Calculated properties

Ag2RaGeS4 (I-42m) | PBEsol | calculated density 5.68 g/cm³
MnOF (C2/m) | r2SCAN+U | calculated density 4.46 g/cm³ | energy relative to competing phases 11 meV/atom
Zr2SeS3 (P-3m1) | r2SCAN+rVV10 | calculated density 4.19 g/cm³ | energy relative to competing phases 2 meV/atom | atomisation energy per atom 5.72 eV/atom
Li6NiN3 (P2) | r2SCAN | calculated density 2.04 g/cm³ | atomisation energy per atom 3.16 eV/atom
CsMnO2 (I-42d) | r2SCAN | calculated density 4.87 g/cm³ | atomisation energy per atom 4.25 eV/atom | density of states at the Fermi energy 0.329 per eV per atom
IrIn (P63/mmc) | PBE | calculated density 12.23 g/cm³ | energy relative to competing phases 209 meV/atom | atomisation energy per atom 4.73 eV/atom | density of states at the Fermi energy 0.80 per eV per atom
PdInSn (F-43m) | r2SCAN | calculated density 8.52 g/cm³ | energy relative to competing phases -17 meV/atom | atomisation energy per atom 3.69 eV/atom | density of states at the Fermi energy 0.33 per eV per atom
erbium(III) chloride (Cmcm) | r2SCAN | calculated density 4.65 g/cm³ | energy relative to competing phases 27 meV/atom; vs experiment: ErCl3 (monoclinic, C2/m): density 3.77 g/cm³ (298 K, X-ray density)
HfVF6 (Fm-3m) | PBE | calculated density 4.15 g/cm³ | energy relative to competing phases -21 meV/atom | atomisation energy per atom 5.65 eV/atom
WOsB4 (Pmmn) | r2SCAN | calculated density 12.55 g/cm³ | atomisation energy per atom 7.16 eV/atom | density of states at the Fermi energy 0.17 per eV per atom
LaPtAl4Si2 (P4/mmm) | PBE | calculated density 5.55 g/cm³ | energy relative to competing phases -40 meV/atom | atomisation energy per atom 4.73 eV/atom | density of states at the Fermi energy 0.30 per eV per atom
Mn2Br3Cl3 (R3) | r2SCAN+rVV10 | calculated density 3.77 g/cm³ | atomisation energy per atom 3.06 eV/atom
WOs (Pmma), non-spin-polarized | PBE | calculated density 20.38 g/cm³ | atomisation energy per atom 8.31 eV/atom | density of states at the Fermi energy 1.06 per eV per atom
Ti2Te2S (P-3m1) | rev-vdW-DF2 | calculated density 5.87 g/cm³ | density of states at the Fermi energy 0.274 per eV per atom
ZnH2P2O5 (I41) | PBE | calculated density 1.15 g/cm³ | energy relative to competing phases 41 meV/atom | atomisation energy per atom 4.34 eV/atom
TaBe3B2 (P6/mmm) | PBE | calculated density 7.45 g/cm³ | energy relative to competing phases 219 meV/atom | atomisation energy per atom 5.43 eV/atom | density of states at the Fermi energy 0.32 per eV per atom